Computed values

compound; space group; theory; shear modulus [GPa]; E-modulus [GPa]
TiVGe (titanium vanadium germanide); I4/mmm; r²SCAN; 69; 179